Relaxed structures from a DFT study of an adlayer of tmeda on Al-terminated Ni2Al3(10-11)

They can include metastable forms and reference structures, such as a clean host or a free molecule. Learned potentials proposed many of the starting structures, and made any amorphous part.

A slab (Al96C36H96N12Ni48), relaxed in rev-vdW-DF2 with the first 80 atoms held:
288
Lattice="14.4624 0 0 -5.5086 13.3723 0 0 0 30" pbc="T T F"
Al 3.022 0.398 6
Al 11.372 2.069 6
Al 5.26 3.741 6
Al -0.852 5.412 6
Al 7.498 7.084 6
Al 1.386 8.755 6
Al 9.737 10.427 6
Al 3.625 12.099 6
Al 5.679 1.039 6.107
Al 8.526 1.554 6.054
Al -0.432 2.711 6.107
Al 2.414 3.226 6.054
Al 7.918 4.382 6.107
Al 10.764 4.897 6.054
Al 1.806 6.054 6.107
Al 4.652 6.569 6.054
Al 10.156 7.725 6.107
Al -1.46 8.24 6.054
Al 4.044 9.397 6.107
Al 6.891 9.912 6.054
Al -2.068 11.068 6.107
Al 0.779 11.583 6.054
Al 6.283 12.74 6.107
Al -5.333 13.255 6.054
Ni 1.365 1.507 7.418
Ni 9.716 3.178 7.418
Ni 3.604 4.85 7.418
Ni -2.508 6.521 7.418
Ni 5.842 8.193 7.418
Ni -0.27 9.864 7.418
Ni 8.081 11.536 7.418
Ni 1.969 13.207 7.418
Ni 10.133 0.478 7.528
Ni 4.022 2.149 7.528
Ni 12.372 3.821 7.528
Ni 6.26 5.492 7.528
Ni 0.148 7.164 7.528
Ni 8.498 8.835 7.528
Ni 2.386 10.507 7.528
Ni -3.725 12.178 7.528
Al 5.819 0.945 8.839
Al -0.292 2.617 8.839
Al 8.058 4.288 8.839
Al 1.946 5.96 8.839
Al 10.296 7.631 8.839
Al 4.184 9.303 8.839
Al -1.928 10.974 8.839
Al 6.423 12.646 8.839
Al 2.973 0.43 8.892
Al 8.477 1.587 8.946
Al 11.324 2.102 8.892
Al 2.365 3.258 8.946
Al 5.212 3.773 8.892
Al 10.716 4.929 8.946
Al -0.9 5.445 8.892
Al 4.604 6.601 8.946
Al 7.45 7.116 8.892
Al -1.508 8.273 8.946
Al 1.338 8.788 8.892
Al 6.843 9.944 8.946
Al 9.689 10.459 8.892
Al 0.73 11.616 8.946
Al 3.577 12.131 8.892
Al -5.381 13.287 8.946
Ni 10.275 0.383 10.257
Ni 4.163 2.054 10.257
Ni 12.514 3.726 10.257
Ni 6.402 5.397 10.257
Ni 0.29 7.069 10.257
Ni 8.64 8.74 10.257
Ni 2.529 10.412 10.257
Ni -3.583 12.083 10.257
Ni 12.932 1.025 10.366
Ni 6.82 2.696 10.366
Ni 0.708 4.368 10.366
Ni 9.058 6.04 10.366
Ni 2.946 7.711 10.366
Ni -3.166 9.383 10.366
Ni 5.185 11.054 10.366
Ni -0.927 12.726 10.366
Al 2.472 3.167 11.62
Al 10.837 4.849 11.64
Al -1.396 8.187 11.619
Al 0.846 11.528 11.645
Al -5.251 13.222 11.615
Al 5.8 0.964 11.714
Al 8.617 1.503 11.695
Al 11.278 2.139 11.744
Al 5.153 3.798 11.749
Al 1.921 5.971 11.726
Al 4.738 6.509 11.698
Al 7.393 7.146 11.74
Al 4.159 9.315 11.708
Al 6.981 9.848 11.667
Al 9.658 10.5 11.742
Al -1.97 10.988 11.729
Al 3.504 12.164 11.716
Al 2.948 0.449 11.807
Al -0.342 2.644 11.762
Al 8.015 4.329 11.766
Al -0.929 5.476 11.77
Al 10.243 7.665 11.765
Al 1.296 8.808 11.777
Al 6.375 12.702 11.756
Ni 5.353 10.965 13.118
Ni 13.154 0.877 13.236
Ni 6.994 2.604 13.204
Ni 0.895 4.199 13.24
Ni 9.274 5.925 13.238
Ni 3.116 7.624 13.213
Ni 8.002 11.556 13.23
Ni -0.765 12.607 13.186
Ni 1.294 1.555 13.283
Ni 9.61 3.175 13.315
Ni 3.536 4.973 13.313
Ni -2.59 6.549 13.271
Ni 5.73 8.246 13.311
Ni -2.974 9.205 13.26
Ni -0.354 9.943 13.266
Ni 1.884 13.324 13.319
Al 2.826 2.998 14.31
Al -1.08 7.988 14.327
Al 3.723 12.226 14.346
Al -4.971 12.969 14.327
Al 5.541 1.154 14.441
Al 11.335 1.907 14.393
Al 5.363 3.891 14.406
Al 11.088 4.616 14.38
Al 1.68 6.127 14.447
Al 7.527 7.103 14.388
Al 3.973 9.543 14.449
Al 9.68 10.284 14.407
Al 1.067 11.442 14.408
Al -0.841 5.327 14.456
Al 1.425 8.809 14.48
Al 7.035 9.797 14.527
Al -2.178 11.104 14.477
Al 3.052 0.357 14.56
Al -0.436 2.658 14.645
Al 7.934 4.431 14.567
Al 6.337 12.674 14.594
Al 8.598 1.491 14.727
Al 4.77 6.542 14.695
Al 10.213 7.658 14.684
H 13.218 0.712 16.688
H 1.96 2.268 16.815
H 1.361 3.964 16.792
H 9.2 5.89 16.769
H 2.615 7.385 16.759
H -2.302 8.825 16.84
H 0.498 0.506 16.942
N -0.15 2.503 16.869
N 4.571 6.634 16.938
H -1.931 7.075 16.901
N 10.467 7.564 16.935
H 3.946 12.878 16.899
N 8.504 1.386 17.002
H 6.411 1.593 16.995
H 5.031 4.584 17.034
H 3.286 4.956 16.96
H 10.595 1.582 17.119
H 9.695 3.127 17.141
H -0.96 4.421 17.143
H 10.895 5.519 17.099
H 6.649 6.343 17.119
H 3.852 8.6 17.052
H 9.873 9.58 17.139
H 2.168 12.811 17.05
C 1.214 2.964 17.232
H 6.12 8.052 17.203
C -0.382 1.083 17.275
H 12.324 3.1 17.305
C -2.588 7.865 17.298
H 8.552 8.406 17.306
H 0.266 10.893 17.302
H 7.307 3.076 17.358
C 4.246 5.265 17.396
C 10.071 6.196 17.383
C 3.511 7.597 17.366
C 3.073 13.33 17.395
C 9.7 2.09 17.512
C -1.109 3.405 17.539
C 5.876 7.024 17.513
C 7.263 1.994 17.574
H 0.927 6.64 17.619
C 9.605 8.597 17.555
H -2.113 10.943 17.701
H 4.559 2.613 18.114
H 5.481 12.079 18.223
H 1.327 3.014 18.328
H -2.468 7.944 18.391
C 0.421 10.992 18.392
H 4.174 5.223 18.492
H 5.12 10.368 18.501
H 3.181 13.206 18.485
H 1.928 0.38 18.572
H 9.738 2.087 18.617
H -0.936 3.402 18.629
H 5.862 6.952 18.615
H 9.758 8.612 18.649
H 1.385 10.517 18.634
H 0.488 12.074 18.635
C 13.76 0.804 18.741
C 0.899 6.716 18.718
H -2.158 5.568 18.82
C 9.652 5.989 18.839
C 3.146 7.638 18.85
C -1.938 10.949 18.791
H 8.031 13.084 18.809
H 6.569 4.472 18.937
H 9.335 4.917 18.912
H 12.826 1.319 19.02
H 8.745 6.581 19.046
H 0.408 7.682 18.978
H 2.71 8.649 19.047
C 5.552 11.27 18.965
C 7.044 1.716 19.08
H 0.273 5.891 19.09
N -0.664 10.321 19.089
H -1.976 12.009 19.119
H 6.751 0.664 19.216
H 4.468 1.222 19.225
C 4.688 2.301 19.172
H 6.626 11.089 19.168
N 2.235 6.585 19.294
H -2.76 10.4 19.28
H 4.055 7.574 19.473
C 1.502 0.338 19.585
H 7.982 1.871 19.643
N 0.332 1.196 19.697
N 6.018 2.528 19.722
H 3.941 2.84 19.778
C 11.807 5.45 19.789
H -4.253 12.646 19.808
H 10.58 0.315 19.938
C 6.391 3.921 19.885
H 11.546 4.372 19.92
N 10.636 6.308 19.871
H 6.305 8.771 19.973
H 8.053 8.607 20.213
N 4.782 11.626 20.155
H 2.276 0.671 20.291
H 5.596 4.45 20.434
H 7.317 3.98 20.483
C -0.446 10.088 20.513
H -1.937 5.728 20.574
H 4.423 9.638 20.637
H 0.596 9.753 20.643
C 2.169 6.546 20.745
C 7.098 8.772 20.732
C 5.176 12.908 20.71
H -1.085 9.236 20.824
H 1.843 11.635 20.798
C -0.173 1.186 21.061
H 13.414 1.848 21.143
H 1.515 5.72 21.065
H 6.226 12.937 21.07
C 10.037 6.203 21.195
H 3.174 6.372 21.163
H 1.771 7.49 21.188
C 4.682 10.572 21.16
H 9.165 6.866 21.271
N -0.039 12.471 21.289
H 13.988 0.167 21.398
H 9.702 5.164 21.425
H 6.918 7.912 21.423
N 7.14 10.044 21.427
H -1.844 11.459 21.427
H 1.881 13.297 21.416
C -0.769 11.225 21.496
C 1.388 12.321 21.526
H 4.516 13.168 21.554
H 0.606 1.554 21.745
H 9.202 9.924 21.799
H 3.824 10.802 21.819
H 3.849 0.269 21.938
H 5.421 1.113 21.88
H 10.77 6.501 21.959
C 4.928 0.161 22.127
C 5.882 10.352 22.097
C 8.263 10.097 22.347
H -0.601 10.828 22.531
H 1.603 11.94 22.554
H 6.042 11.263 22.696
H 5.6 9.547 22.823
H 8.315 11.091 22.817
H 8.191 9.334 23.158
H -0.445 13.324 23.215

A slab (Al96C36H96N12Ni48), relaxed in rev-vdW-DF2 with the first 80 atoms held:
288
Lattice="14.4624 0 0 -5.5086 13.3723 0 0 0 30" pbc="T T F"
Al 3.022 0.398 6
Al 11.372 2.069 6
Al 5.26 3.741 6
Al -0.852 5.412 6
Al 7.498 7.084 6
Al 1.386 8.755 6
Al 9.737 10.427 6
Al 3.625 12.099 6
Al 5.679 1.039 6.107
Al 8.526 1.554 6.054
Al -0.432 2.711 6.107
Al 2.414 3.226 6.054
Al 7.918 4.382 6.107
Al 10.764 4.897 6.054
Al 1.806 6.054 6.107
Al 4.652 6.569 6.054
Al 10.156 7.725 6.107
Al -1.46 8.24 6.054
Al 4.044 9.397 6.107
Al 6.891 9.912 6.054
Al -2.068 11.068 6.107
Al 0.779 11.583 6.054
Al 6.283 12.74 6.107
Al -5.333 13.255 6.054
Ni 1.365 1.507 7.418
Ni 9.716 3.178 7.418
Ni 3.604 4.85 7.418
Ni -2.508 6.521 7.418
Ni 5.842 8.193 7.418
Ni -0.27 9.864 7.418
Ni 8.081 11.536 7.418
Ni 1.969 13.207 7.418
Ni 10.133 0.478 7.528
Ni 4.022 2.149 7.528
Ni 12.372 3.821 7.528
Ni 6.26 5.492 7.528
Ni 0.148 7.164 7.528
Ni 8.498 8.835 7.528
Ni 2.386 10.507 7.528
Ni -3.725 12.178 7.528
Al 5.819 0.945 8.839
Al -0.292 2.617 8.839
Al 8.058 4.288 8.839
Al 1.946 5.96 8.839
Al 10.296 7.631 8.839
Al 4.184 9.303 8.839
Al -1.928 10.974 8.839
Al 6.423 12.646 8.839
Al 2.973 0.43 8.892
Al 8.477 1.587 8.946
Al 11.324 2.102 8.892
Al 2.365 3.258 8.946
Al 5.212 3.773 8.892
Al 10.716 4.929 8.946
Al -0.9 5.445 8.892
Al 4.604 6.601 8.946
Al 7.45 7.116 8.892
Al -1.508 8.273 8.946
Al 1.338 8.788 8.892
Al 6.843 9.944 8.946
Al 9.689 10.459 8.892
Al 0.73 11.616 8.946
Al 3.577 12.131 8.892
Al -5.381 13.287 8.946
Ni 10.275 0.383 10.257
Ni 4.163 2.054 10.257
Ni 12.514 3.726 10.257
Ni 6.402 5.397 10.257
Ni 0.29 7.069 10.257
Ni 8.64 8.74 10.257
Ni 2.529 10.412 10.257
Ni -3.583 12.083 10.257
Ni 12.932 1.025 10.366
Ni 6.82 2.696 10.366
Ni 0.708 4.368 10.366
Ni 9.058 6.04 10.366
Ni 2.946 7.711 10.366
Ni -3.166 9.383 10.366
Ni 5.185 11.054 10.366
Ni -0.927 12.726 10.366
Al 2.469 3.181 11.612
Al 10.838 4.849 11.639
Al -1.398 8.206 11.632
Al 6.972 9.862 11.642
Al 0.834 11.52 11.631
Al -5.251 13.205 11.629
Al 5.815 0.947 11.692
Al 8.623 1.5 11.69
Al 11.282 2.136 11.744
Al 5.148 3.791 11.743
Al 1.914 5.97 11.725
Al 4.739 6.504 11.698
Al 7.394 7.158 11.732
Al 4.158 9.324 11.718
Al 3.504 12.16 11.721
Al 2.941 0.469 11.757
Al -0.34 2.647 11.751
Al 8.006 4.335 11.765
Al -0.936 5.486 11.765
Al 10.263 7.672 11.764
Al 1.297 8.805 11.775
Al 9.659 10.482 11.763
Al -2.002 11.005 11.793
Al 6.367 12.696 11.765
Ni 13.139 0.892 13.213
Ni 6.998 2.608 13.184
Ni 0.898 4.186 13.249
Ni 9.254 5.924 13.21
Ni 3.106 7.618 13.19
Ni 5.39 10.95 13.17
Ni 8.02 11.555 13.229
Ni -0.741 12.59 13.224
Ni 1.284 1.558 13.257
Ni 9.621 3.173 13.292
Ni 3.529 4.962 13.308
Ni -2.606 6.559 13.281
Ni 5.716 8.24 13.307
Ni -0.336 9.932 13.271
Ni 1.891 13.337 13.32
Ni -2.938 9.221 13.362
Al 2.885 2.948 14.278
Al -1.055 7.962 14.33
Al 1.162 11.399 14.35
Al 3.76 12.257 14.349
Al 2.987 0.291 14.426
Al 5.481 1.218 14.367
Al 11.335 1.913 14.399
Al 5.399 3.951 14.385
Al 11.068 4.627 14.38
Al -0.854 5.314 14.446
Al 1.677 6.111 14.45
Al 7.422 6.969 14.373
Al 7.198 9.683 14.43
Al 9.801 10.417 14.448
Al -5.069 13.046 14.393
Al 1.44 8.778 14.48
Al 3.97 9.542 14.464
Al -0.44 2.653 14.638
Al 7.983 4.381 14.585
Al 10.073 7.688 14.63
Al 6.371 12.678 14.608
Al 8.599 1.505 14.718
Al 4.696 6.564 14.704
Al -1.96 11.055 14.7
H 1.457 3.926 16.696
H -2.614 8.717 16.729
H 0.11 12.671 16.687
H 13.214 0.767 16.812
H 1.982 2.212 16.768
H 9.018 5.71 16.808
N -0.108 2.541 16.887
H 3.402 4.8 16.897
N 4.505 6.598 16.949
H -2.172 7.005 16.874
H 2.45 7.037 16.943
N 10.221 7.431 16.929
H 3.501 8.443 16.938
H 4.025 12.956 16.928
H 4.027 0.029 16.961
N 8.525 1.431 17.015
H 6.428 1.618 17.006
H 5.163 4.598 17.034
H -0.726 9.286 17.033
H 0.488 0.538 17.073
H 10.612 1.67 17.113
H 9.681 3.193 17.105
H -0.826 4.505 17.1
H 10.741 5.409 17.066
H 6.598 6.5 17.079
H 9.453 9.395 17.071
N -1.443 11.289 17.084
H 2.257 12.827 17.08
C 1.283 2.954 17.186
H 5.915 8.148 17.242
H 12.404 3.244 17.334
C -2.849 7.784 17.258
H 0.494 10.501 17.273
H -3.396 12.026 17.266
C -0.804 12.602 17.299
C 8.648 0.012 17.423
C -0.376 1.155 17.375
H 7.309 3.104 17.364
C 4.305 5.195 17.381
C 9.902 6.053 17.384
C 3.366 7.448 17.403
H 8.27 8.121 17.369
C 9.709 2.167 17.502
C -1.012 3.511 17.539
C 5.776 7.09 17.516
C 7.276 2.023 17.587
C 9.311 8.415 17.552
C -0.526 10.219 17.583
H -3.217 10.337 17.771
C -2.738 11.319 17.792
H 4.568 2.611 18.177
H 5.605 12.129 18.196
H 1.437 3.046 18.273
H 1.378 5.807 18.296
H -2.715 7.907 18.346
H -0.564 12.732 18.368
H 4.203 5.145 18.473
H 5.187 10.44 18.516
H 3.254 13.274 18.514
H 9.755 2.19 18.607
H -0.817 3.543 18.625
H 5.793 6.973 18.615
H 9.51 8.494 18.636
H -2.226 5.559 18.743
H 1.956 0.62 18.807
H -2.607 11.639 18.841
C 13.758 0.978 18.857
H 6.647 4.518 18.934
C 9.563 5.843 18.862
C 3.18 7.677 18.901
H 9.315 4.759 18.971
H 2.43 8.5 18.988
H 1.634 11.337 18.964
C 5.637 11.341 18.963
H 8.047 13.262 19.005
H 12.812 1.496 19.081
C 7.066 1.76 19.1
H 8.634 6.387 19.103
C -0.59 9.903 19.078
H 6.763 0.711 19.249
H 0.036 8.994 19.248
H 6.701 11.134 19.195
C 4.715 2.383 19.255
H 4.111 8.074 19.337
H -1.617 9.612 19.346
H 4.445 1.327 19.409
C 1.451 6.036 19.369
H 8.014 1.9 19.648
H 0.655 6.779 19.611
C 11.784 5.444 19.735
N 2.781 6.521 19.708
H 10.712 0.426 19.849
C 1.49 0.626 19.802
N 0.3 1.462 19.805
N 6.066 2.596 19.753
H 4.012 3.006 19.829
N 10.573 6.241 19.845
C 6.465 3.985 19.891
H 11.587 4.358 19.905
H 1.239 5.111 19.929
N -0.192 10.992 19.972
C 1.251 11.188 19.983
H 6.264 8.789 20.085
N 4.854 11.755 20.126
H -4.25 12.943 20.081
H 5.681 4.537 20.434
H 8.001 8.573 20.362
H 1.786 10.316 20.422
H 2.224 1.02 20.52
H 7.394 4.036 20.483
H -1.944 5.78 20.483
H 1.507 12.079 20.576
H 4.412 9.799 20.663
C 5.26 13.044 20.65
C 7.046 8.803 20.856
H 6.297 13.062 21.047
C -0.245 1.567 21.149
H 13.329 2.218 21.145
C 2.873 6.826 21.127
C 10.032 6.14 21.193
C 4.699 10.739 21.159
H 9.126 6.754 21.287
H -1.786 10.692 21.309
C -0.688 10.773 21.321
H 3.903 7.122 21.382
H 2.189 7.652 21.435
H 9.766 5.09 21.464
N 7.128 10.11 21.481
H 4.576 13.35 21.46
H 13.92 0.58 21.572
H 6.825 7.99 21.591
H 2.614 5.934 21.716
H 0.507 2.01 21.82
H -0.276 9.846 21.785
H 3.84 11.023 21.797
H 10.775 6.5 21.92
H 9.181 9.934 21.879
H -0.411 11.624 21.961
C 5.877 10.502 22.12
C 8.245 10.173 22.408
H 6.072 11.428 22.684
H 8.332 11.19 22.82
H 5.55 9.741 22.876
H 8.139 9.461 23.26

A slab (Al96C36H96N12Ni48), relaxed in rev-vdW-DF2 with the first 80 atoms held:
288
Lattice="14.4624 0 0 -5.5086 13.3723 0 0 0 30" pbc="T T F"
Al 3.022 0.398 6
Al 11.372 2.069 6
Al 5.26 3.741 6
Al -0.852 5.412 6
Al 7.498 7.084 6
Al 1.386 8.755 6
Al 9.737 10.427 6
Al 3.625 12.099 6
Al 5.679 1.039 6.107
Al 8.526 1.554 6.054
Al -0.432 2.711 6.107
Al 2.414 3.226 6.054
Al 7.918 4.382 6.107
Al 10.764 4.897 6.054
Al 1.806 6.054 6.107
Al 4.652 6.569 6.054
Al 10.156 7.725 6.107
Al -1.46 8.24 6.054
Al 4.044 9.397 6.107
Al 6.891 9.912 6.054
Al -2.068 11.068 6.107
Al 0.779 11.583 6.054
Al 6.283 12.74 6.107
Al -5.333 13.255 6.054
Ni 1.365 1.507 7.418
Ni 9.716 3.178 7.418
Ni 3.604 4.85 7.418
Ni -2.508 6.521 7.418
Ni 5.842 8.193 7.418
Ni -0.27 9.864 7.418
Ni 8.081 11.536 7.418
Ni 1.969 13.207 7.418
Ni 10.133 0.478 7.528
Ni 4.022 2.149 7.528
Ni 12.372 3.821 7.528
Ni 6.26 5.492 7.528
Ni 0.148 7.164 7.528
Ni 8.498 8.835 7.528
Ni 2.386 10.507 7.528
Ni -3.725 12.178 7.528
Al 5.819 0.945 8.839
Al -0.292 2.617 8.839
Al 8.058 4.288 8.839
Al 1.946 5.96 8.839
Al 10.296 7.631 8.839
Al 4.184 9.303 8.839
Al -1.928 10.974 8.839
Al 6.423 12.646 8.839
Al 2.973 0.43 8.892
Al 8.477 1.587 8.946
Al 11.324 2.102 8.892
Al 2.365 3.258 8.946
Al 5.212 3.773 8.892
Al 10.716 4.929 8.946
Al -0.9 5.445 8.892
Al 4.604 6.601 8.946
Al 7.45 7.116 8.892
Al -1.508 8.273 8.946
Al 1.338 8.788 8.892
Al 6.843 9.944 8.946
Al 9.689 10.459 8.892
Al 0.73 11.616 8.946
Al 3.577 12.131 8.892
Al -5.381 13.287 8.946
Ni 10.275 0.383 10.257
Ni 4.163 2.054 10.257
Ni 12.514 3.726 10.257
Ni 6.402 5.397 10.257
Ni 0.29 7.069 10.257
Ni 8.64 8.74 10.257
Ni 2.529 10.412 10.257
Ni -3.583 12.083 10.257
Ni 12.932 1.025 10.366
Ni 6.82 2.696 10.366
Ni 0.708 4.368 10.366
Ni 9.058 6.04 10.366
Ni 2.946 7.711 10.366
Ni -3.166 9.383 10.366
Ni 5.185 11.054 10.366
Ni -0.927 12.726 10.366
Al 2.469 3.181 11.612
Al 10.838 4.849 11.639
Al -1.398 8.205 11.632
Al 6.971 9.861 11.642
Al 0.834 11.52 11.631
Al -5.251 13.204 11.628
Al 5.815 0.947 11.693
Al 8.622 1.499 11.69
Al 11.282 2.136 11.744
Al 5.148 3.79 11.743
Al 1.914 5.97 11.724
Al 4.739 6.504 11.698
Al 7.395 7.157 11.733
Al 4.157 9.324 11.719
Al 3.503 12.16 11.72
Al 2.941 0.468 11.756
Al -0.341 2.647 11.75
Al 8.005 4.334 11.766
Al -0.936 5.486 11.766
Al 10.263 7.672 11.764
Al 1.297 8.805 11.775
Al 9.659 10.482 11.764
Al -2.002 11.005 11.793
Al 6.367 12.695 11.766
Ni 13.138 0.89 13.213
Ni 6.998 2.607 13.185
Ni 0.897 4.186 13.249
Ni 9.254 5.923 13.211
Ni 3.105 7.618 13.19
Ni 5.39 10.948 13.17
Ni 8.02 11.554 13.229
Ni -0.741 12.59 13.223
Ni 1.284 1.558 13.256
Ni 9.62 3.172 13.292
Ni 3.528 4.961 13.307
Ni -2.606 6.558 13.281
Ni 5.715 8.238 13.307
Ni -0.337 9.932 13.271
Ni 1.891 13.337 13.32
Ni -2.938 9.221 13.364
Al 2.884 2.948 14.279
Al -1.055 7.961 14.332
Al 3.759 12.254 14.349
Al 2.988 0.292 14.426
Al 5.482 1.217 14.368
Al 11.334 1.911 14.398
Al 5.399 3.95 14.383
Al 11.067 4.626 14.38
Al -0.855 5.313 14.448
Al 1.675 6.111 14.448
Al 7.42 6.967 14.374
Al 7.197 9.682 14.43
Al 9.799 10.415 14.449
Al 1.16 11.399 14.35
Al -5.068 13.045 14.391
Al 1.441 8.779 14.48
Al 3.972 9.539 14.467
Al -0.441 2.652 14.637
Al 7.983 4.38 14.586
Al 10.072 7.687 14.631
Al 6.37 12.677 14.607
Al 8.6 1.503 14.719
Al 4.694 6.563 14.705
Al -1.961 11.056 14.701
H 1.45 3.921 16.698
H -2.622 8.717 16.735
H 0.108 12.668 16.687
H 13.21 0.759 16.805
H 1.976 2.207 16.769
H 9.019 5.702 16.81
N -0.115 2.535 16.886
H 3.401 4.787 16.895
H -2.175 7.006 16.879
H 2.445 7.032 16.932
N 10.217 7.426 16.934
H 4.029 12.949 16.931
H 4.027 0.03 16.961
N 8.528 1.423 17.019
H 6.431 1.612 17.01
H 5.163 4.591 17.03
N 4.499 6.589 16.95
H 3.499 8.435 16.956
H -0.735 9.285 17.028
H 0.483 0.532 17.073
H 10.615 1.662 17.113
H 9.684 3.185 17.114
H -0.835 4.498 17.101
H 10.742 5.405 17.068
H 6.592 6.496 17.08
H 9.443 9.388 17.077
N -1.448 11.289 17.08
H 2.261 12.819 17.081
C 1.276 2.948 17.188
H 5.904 8.142 17.248
H 12.396 3.236 17.329
C -2.855 7.783 17.263
H 0.487 10.498 17.272
H -3.399 12.033 17.261
C -0.806 12.601 17.298
C 8.651 0.004 17.425
C -0.383 1.148 17.371
H 7.314 3.097 17.369
C 4.304 5.184 17.378
C 9.901 6.047 17.387
C 3.358 7.434 17.407
H 8.263 8.111 17.37
C 9.713 2.158 17.507
C -1.02 3.503 17.538
C 5.769 7.083 17.519
C 7.28 2.016 17.592
C 9.303 8.407 17.556
C -0.534 10.217 17.579
H -3.227 10.342 17.763
C -2.744 11.322 17.787
H 4.57 2.6 18.182
H 1.318 5.823 18.245
H 5.586 12.105 18.231
H 1.429 3.04 18.275
H -2.722 7.905 18.352
H -0.567 12.728 18.367
H 4.201 5.13 18.471
H 5.153 10.417 18.538
H 3.255 13.266 18.517
H 9.761 2.175 18.612
H -0.829 3.533 18.624
H 5.787 6.962 18.617
H 9.499 8.485 18.641
H -2.226 5.558 18.748
H 1.945 0.623 18.813
H -2.613 11.64 18.837
C 13.746 0.969 18.853
H 6.646 4.511 18.937
C 9.562 5.834 18.864
C 3.157 7.639 18.907
H 9.318 4.75 18.972
H 2.421 8.474 19
H 1.625 11.331 18.962
C 5.61 11.311 18.993
H 8.038 13.252 18.999
H 12.796 1.483 19.073
C 7.069 1.753 19.104
H 8.632 6.375 19.105
C -0.602 9.9 19.074
H 0.022 8.989 19.244
H 6.672 11.093 19.224
H 6.767 0.703 19.253
C 4.718 2.374 19.261
C 1.388 6.026 19.324
H -1.63 9.611 19.34
H 4.447 1.319 19.417
H 4.089 8.009 19.363
H 0.606 6.78 19.577
H 8.017 1.894 19.652
C 11.784 5.441 19.739
N 2.725 6.475 19.685
C 1.476 0.629 19.806
N 0.282 1.458 19.804
N 6.069 2.589 19.758
H 4.014 2.999 19.834
N 10.57 6.235 19.848
H 10.709 0.394 19.899
C 6.466 3.978 19.895
H 11.59 4.355 19.908
H 1.153 5.093 19.862
N -0.202 10.986 19.971
C 1.242 11.178 19.981
H 6.204 8.751 20.091
H -4.259 12.945 20.087
N 4.83 11.724 20.157
H 5.683 4.528 20.44
H 7.937 8.509 20.366
H 1.774 10.302 20.415
H 2.206 1.029 20.525
H 7.396 4.03 20.484
H -1.946 5.779 20.488
H 1.501 12.065 20.578
H 4.362 9.769 20.677
C 5.251 13.004 20.692
C 6.984 8.743 20.863
C -0.269 1.562 21.146
H 13.302 2.208 21.137
C 2.81 6.748 21.11
H 6.29 13.007 21.086
C 10.029 6.131 21.196
C 4.66 10.701 21.181
H 9.121 6.743 21.29
H -1.795 10.683 21.308
C -0.697 10.763 21.319
H 3.843 7.016 21.382
H 2.141 7.581 21.431
H 9.765 5.081 21.466
N 7.08 10.039 21.508
H 4.573 13.309 21.507
H 13.9 0.574 21.57
H 6.753 7.921 21.584
H 2.526 5.848 21.677
H 0.478 2.01 21.819
H -0.286 9.833 21.779
H 3.803 10.99 21.819
H 10.771 6.493 21.924
H 9.127 9.828 21.917
H -0.418 11.611 21.962
C 5.831 10.44 22.145
C 8.192 10.072 22.443
H 6.035 11.358 22.718
H 5.492 9.675 22.891
H 8.289 11.081 22.871
H 8.069 9.349 23.283
